Calculated properties

rev-vdW-DF2 gives a sheet of InGa2Se3 [Cm] (2 layers) (remark: doubtful) an electron affinity of 4.57 eV. DFT (PBEsol) gives a (100) film of Ga5As2Sb3 (about 8 Å thick ({110} on the underlying cubic axes), with P for the outermost As) an ionization potential of 4.77 eV. DFT-LDA gives trigonal GaInNAs [P3m1] a density of states within about 0.2 eV of the Fermi level of 0.115 states/eV per atom. LDA (VWN) gives the (111) surface of Cu [Fm-3m] (8.2 Å film) a density of states within about 0.2 eV of the Fermi level of 0.330 states/eV per atom. DFT (PBE) gives a 2D sheet of Sn3H (with F for the outermost H) a work function of 6.94 eV. PET-OMat-S (machine-learned potential) predicts that tetragonal MoN [I4/mmm] has a formation energy of -0.27 eV per atom. When MoN (phase not stated) is measured, the formation enthalpy is -0.369 eV/atom. vdW-DF-cx predicts that the (010) surface of CdSb [Pbca] (12.4 Å film) has an ionization potential of 4.45 eV. PBE+D3 gives trigonal GaIn3Sb4 [P3m1] a density of states within about 0.4 eV of the Fermi level of 0.048 states/eV per atom.